{"compound": "GaNi2Sc3", "space_group": "#123", "system": "Co dopant on a Ni site, sublattice concentration 1/8", "method": "TM", "D(E) averaged from about 0.4 eV below to about 0.4 eV above EF [states/eV per atom]": 0.664}